DFT results

## Ta$_{4}$MnFe$_{2}$Co$_{3}$Si$_{2}$ (space group Amm2, orthorhombic)
r2SCAN meta-GGA results
bulk modulus: 234 GPa

## Mn2N3 (space group P-3m1)
r2SCAN meta-GGA results
bulk modulus: 60 GPa

## Mn$_{2}$RhGe (space group I$\bar{4}$m2, tetragonal)
r2SCAN meta-GGA results
bulk modulus: 137 GPa

## Co3NiAlSi3 (space group R3)
r2SCAN meta-GGA results
bulk modulus: 221 GPa

## Pb9TiO11 (space group P4)
r2SCAN+rVV10 results
bulk modulus: 34 GPa

## NbFe$_{2}$ (space group P6$_{3}$/mmc, hexagonal)
r2SCAN+rVV10 results
bulk modulus: 176 GPa

## Sc4MnCo6Si (space group P-3m1)
r2SCAN+rVV10 results
bulk modulus: 128 GPa

## SnGe3O8 (space group Immm)
r2SCAN meta-GGA results
bulk modulus: 234 GPa

## CrCoSi (space group Pnma, orthorhombic)
r2SCAN meta-GGA results
bulk modulus: 169 GPa

## LiVSiO$_{4}$ (space group Cmcm, orthorhombic)
r2SCAN meta-GGA results
bulk modulus: 158 GPa

## rhombohedral LaCuO$_{3}$
r2SCAN meta-GGA results
bulk modulus: 176 GPa

## Cu$_{2}$P$_{2}$O$_{7}$ (space group Fdd2, orthorhombic)
r2SCAN meta-GGA results
bulk modulus: 122 GPa

## TaNbOs$_{8}$ (space group C2, monoclinic)
r2SCAN meta-GGA results
bulk modulus: 363 GPa

## FeMoF$_{6}$ (space group P$\bar{3}$m1, trigonal)
r2SCAN+U results
bulk modulus: 33 GPa

## K$_{3}$Ag$_{3}$As$_{2}$ (space group R$\bar{3}$m, rhombohedral)
r2SCAN+rVV10 results
bulk modulus: 29 GPa

## Sc$_{4}$MgFe$_{2}$Ni (space group R3m, rhombohedral)
r2SCAN meta-GGA results
bulk modulus: 70 GPa

## Cu$_{2}$MgSnS$_{4}$ (space group I$\bar{4}$2m, tetragonal)
r2SCAN+rVV10 results
bulk modulus: 74 GPa

## FePdPt$_{6}$ (space group Fm$\bar{3}$m, cubic)
r2SCAN meta-GGA results
bulk modulus: 248 GPa

## Mn$_{3}$CrO$_{6}$ (space group Ia$\bar{3}$, cubic)
r2SCAN meta-GGA results
bulk modulus: 195 GPa

## Ni$_{5}$Pd$_{30}$B$_{4}$ (space group I4/m, tetragonal)
DFT (PBEsol) results
bulk modulus: 197 GPa

## LuV2O6 (space group P-1)
r2SCAN+U results
bulk modulus: 110 GPa

## ErMnSi (space group Pnma, orthorhombic)
r2SCAN meta-GGA results
bulk modulus: 89 GPa

## AlV$_{2}$O$_{4}$ (space group P2$_{1}$2$_{1}$2$_{1}$, orthorhombic)
r2SCAN+U results
bulk modulus: 174 GPa

## WTcSi (space group Pnma, orthorhombic)
r2SCAN meta-GGA results
bulk modulus: 279 GPa